{"compound": "ordered In₀.₄Al₀.₆As", "space_group": "Cm, #8", "system": "neutral vacancy on the In sublattice (V_In), 30-atom cell, chemical potentials of the pure elements", "method": "PBEsol", "formation enthalpy [eV]": 3.38}
{"compound": "WTiMo2Te8", "space_group": "P3m1", "system": "neutral Ti-on-Mo antisite (site 1 of 2), 36-atom cell, from the pure elements", "method": "PET-OMAD-S (machine-learned potential)", "remark": "doubtful: it includes the strain energy of another functional's geometry", "formation enthalpy [eV]": -1.15}
{"compound": "Co", "space_group": "I4/mmm", "system": "neutral Co vacancy, under +2.4% of biaxial strain in the (001) plane, 27-atom cell, from the pure elements", "method": "PBE", "formation enthalpy [eV]": 1.85, "experiment": "Co (P63/mmc): vacancy formation energy 1.34 eV (positron angular correlation)"}
{"compound": "HfZr₂Se₆ (hafnium zirconium selenide)", "space_group": "P3̄m1, #164", "system": "neutral vacancy on the Zr sublattice (V_Zr), 36-atom cell, chemical potentials of the pure elements", "method": "PBE", "remark": "doubtful: it includes the strain energy of another functional's geometry", "formation enthalpy [eV]": 6.86}
{"compound": "ordered Sb₂S₀.₅Se₁.₅Te", "space_group": "P1, #1", "system": "neutral vacancy on the Se sublattice (V_Se) (site 3 of 3), 30-atom cell, chemical potentials of the pure elements", "method": "LDA", "remark": "doubtful: it includes the strain energy of another functional's geometry", "formation enthalpy [eV]": 1.79}
{"compound": "Fe3Co2Ni", "space_group": "P4/mmm", "system": "neutral Co-on-Ni antisite, 24-atom cell, from the pure elements", "method": "PBEsol", "remark": "doubtful: it includes the strain energy of another functional's geometry", "formation enthalpy [eV]": -0.21}
{"compound": "In2PAs", "space_group": "P-4m2", "system": "neutral P vacancy, 32-atom cell, from the pure elements", "method": "PBE", "remark": "doubtful: it includes the strain energy of another functional's geometry", "formation enthalpy [eV]": 1.94}
{"compound": "ordered Hg₀.₅Zn₀.₅S", "space_group": "P3m1, #156", "system": "neutral native S interstitial (Sᵢ), 36-atom cell, chemical potentials of the pure elements", "method": "LDA", "remark": "doubtful: it includes the strain energy of another functional's geometry", "formation enthalpy [eV]": 0.90}
{"compound": "In₂GaN₃ (indium gallium nitride)", "space_group": "P3m1, #156", "system": "neutral vacancy on the Ga sublattice (V_Ga) (site 1 of 2), 36-atom cell, chemical potentials of the pure elements", "method": "PBEsol+D3(BJ)", "remark": "doubtful: it includes the strain energy of another functional's geometry", "formation enthalpy [eV]": 7.40}
{"compound": "selenium", "space_group": "P3₁21, #152", "system": "neutral H interstitial defect (Hᵢ), 27-atom cell, chemical potentials of the pure elements", "method": "PBE", "remark": "doubtful: it includes the strain energy of another functional's geometry", "formation enthalpy [eV]": 1.20}
{"compound": "NaAu2", "space_group": "Fd-3m", "system": "neutral Na vacancy, 24-atom cell, Na-rich", "method": "PBE", "formation enthalpy [eV]": 1.36}
{"compound": "SnGe3SSe3", "space_group": "Pm", "system": "neutral Sn vacancy, 32-atom cell, from the pure elements", "method": "rVV10", "formation enthalpy [eV]": 1.98}
{"compound": "Sr₂ZrRuO₆ (strontium zirconium ruthenium oxide)", "space_group": "I4/m, #87", "system": "neutral vacancy on the O sublattice (V_O) (4-fold site), 30-atom cell, chemical potentials of the pure elements", "method": "vdW-DF", "remark": "doubtful: it includes the strain energy of another functional's geometry", "formation enthalpy [eV]": 4.60}
{"compound": "Li5PCl2", "space_group": "P2/m", "system": "neutral Li vacancy (site 3 of 5), 32-atom cell, from the pure elements", "method": "PBE", "formation enthalpy [eV]": 1.69}
{"compound": "SrZrAs₂ (strontium zirconium arsenide)", "space_group": "R3̄m, #166", "system": "neutral Zr-on-Sr antisite defect (Zr_Sr), 28-atom cell, chemical potentials of the pure elements", "method": "PBEsol", "formation enthalpy [eV]": 0.77}
{"compound": "β-tin silicon", "system": "neutral O interstitial defect (Oᵢ), 32-atom cell, chemical potentials of the pure elements", "method": "MACE-MPA-0 (machine-learned potential)", "formation enthalpy [eV]": -1.64}
{"compound": "La₂CrAlO₆ (lanthanum chromium aluminum oxide)", "space_group": "R3̄, #148", "system": "neutral La-on-Al antisite defect (La_Al), 40-atom cell, chemical potentials of the pure elements", "method": "WC", "remark": "doubtful: it includes the strain energy of another functional's geometry", "formation enthalpy [eV]": 3.67}
{"compound": "HfZr₂Nb₃N₆ (hafnium zirconium niobium nitride)", "space_group": "Pm, #6", "system": "neutral Hf-on-Nb antisite defect (Hf_Nb) (site 1 of 3), 24-atom cell, chemical potentials of the pure elements", "method": "PBEsol", "formation enthalpy [eV]": -1.21}
{"compound": "intermetallic YCoGa₅", "space_group": "P4/mmm, #123", "system": "neutral vacancy on the Y sublattice (V_Y), 28-atom cell, chemical potentials of the pure elements", "method": "r2SCAN", "remark": "doubtful: it includes the strain energy of another functional's geometry", "formation enthalpy [eV]": 3.31}
{"compound": "HfNbC₂ (hafnium niobium carbide)", "space_group": "P4/mmm, #123", "system": "neutral vacancy on the Hf sublattice (V_Hf), 32-atom cell, chemical potentials of the pure elements", "method": "r2SCAN", "remark": "doubtful", "formation enthalpy [eV]": 7.10}
{"compound": "GaAl₅Sb₆ (gallium aluminum antimonide)", "space_group": "Pm, #6", "system": "neutral Ga-on-Sb antisite defect (Ga_Sb) (site 3 of 6), 24-atom cell, chemical potentials of the pure elements", "method": "PBEsol", "formation enthalpy [eV]": 1.71}
{"compound": "tantalum arsenide", "space_group": "I4₁md, #109", "system": "neutral Ta-on-As antisite defect (Ta_As), 36-atom supercell, As-rich conditions", "method": "PBEsol", "formation enthalpy [eV]": 5.44}
{"compound": "MgZn3O4", "space_group": "Amm2", "system": "neutral O vacancy (next to 2 Mg and 2 Zn), 32-atom cell, from the pure elements", "method": "PBEsol", "formation enthalpy [eV]": 4.84}
{"compound": "TaWS₃Se", "space_group": "P3m1, #156", "system": "neutral vacancy on the W sublattice (V_W), 24-atom cell, chemical potentials of the pure elements", "method": "r2SCAN+D3(BJ)", "formation enthalpy [eV]": 5.39}